DFT results

Q: What does r2SCAN on HSE06 geometries give for N on O's site next to Y on Ti's site in anatase TiO2 (space group I41/amd) (charge +1, spin 1/2, about Cs symmetry)?
A: The total spin population on the N atoms is 0.67 electrons, the total spin population on the O atoms is 0.35 electrons, the total spin population on the Ti atoms is -0.03 electrons and the total spin population on the Y atoms is 0.00 electrons.